## Ni2AgSn in F-43m
r²SCAN results
formation enthalpy: 0.15 eV atom⁻¹

## Ti2Ta3Si4 in #14
HSE06 results
remark: doubtful: it includes the strain energy of another functional's geometry
formation enthalpy: -0.74 eV atom⁻¹

## HfW4Se5Te5 in #156
SCAN+rVV10 results
remark: doubtful: it includes the strain energy of another functional's geometry
formation enthalpy: -0.15 eV atom⁻¹

## Mg4La2AuAg in Amm2, Amm2 order with 44% unlike pairs
r²SCAN results
formation enthalpy: -0.40 eV atom⁻¹

## FePtCuNi2 in #6, Pm order with 47% unlike pairs
PBEsol results
formation enthalpy: 0.04 eV atom⁻¹

## SiTe2 in #14
MACE-MPA-0 (machine-learned potential) results
remark: doubtful: it includes the strain energy of another functional's geometry
formation enthalpy: -0.06 eV atom⁻¹

## Zr2Se3 in #148
PBEsol results
formation enthalpy: -1.41 eV atom⁻¹

## HfAl2Ta6C6 in #71
PBEsol results
formation enthalpy: -0.38 eV atom⁻¹

## ordered Sn0.25Si0.75 in #115
r²SCAN results
formation enthalpy: 0.13 eV atom⁻¹

## tetragonal FeSi2
HSE06 results
remark: doubtful: it includes the strain energy of another functional's geometry
formation enthalpy: -0.03 eV atom⁻¹
measured: formation enthalpy -77.8 kJ/mol (tetragonal)

## Ni3Mo2Al in #123
r²SCAN results
formation enthalpy: -0.19 eV atom⁻¹

## Cr5Se4 in #87
r²SCAN results
remark: doubtful: a missing or small moment may come from starting with too little spin, or none
formation enthalpy: -0.17 eV atom⁻¹